Simulation summary

With r²SCAN, we obtain for a randomly mixed alloy of Gd0.5Y0.5VO4 (I41/amd, #141) an average magnitude of the local Gd spin moment (atomic spheres) of 6.87 Bohr magnetons. With r²SCAN, we obtain for the (001) surface of SmPdAl (Pnma) (ending in Sm over Pd) a surface energy γ of 1.4 J m⁻². With r²SCAN, we obtain for the (001) facet of Zr3Fe (C2/m, #12) (outermost layer Zr, subsurface Zr and Fe) a shift of the outer Zr atoms toward the vacuum, relative to the slab midplane of -0.21 Å. Calculations on the complex formed by Cl at the O position and Cl at the O position in corundum (Al2O3) with PBE0 yield a (0/2+) level relative to the valence band maximum of 7.46 eV. With r²SCAN, we obtain for the complex formed by Ta at the Mo position and F at the S position in molybdenite (MoS2) (P63/mmc, #194) a minimum computed energy of the pair at 3.98 Å relative to the pair at its shortest separation (total charge 0) of 0.35 eV, a minimum computed energy of the pair at 4.61 Å relative to the pair at its shortest separation (total charge 0) of 0.61 eV and a minimum computed energy of the pair at 5.08 Å relative to the pair at its shortest separation (total charge 0) of 0.35 eV. Calculations on the (20-1) facet of monoclinic BiScO3 (outermost layer a half-occupied layer of Sc, subsurface Bi, from the bulk band edges) with HSE06 yield a VBM depth below vacuum of 5.5 eV. Calculations on the complex formed by Zr at the Hf position and Lu at the Hf position in monoclinic HfO2 with r²SCAN yield a minimum computed energy of the pair at 4.54 Å relative to the pair at its shortest separation (total charge -1) of 0.01 eV. With r²SCAN, we obtain for the (001) facet of Sn2O(CN2) (Pccn, #56) (outermost layer a half-occupied layer of O, subsurface N) a shift of the outer O atoms toward the vacuum, relative to the slab midplane of 0.01 Å.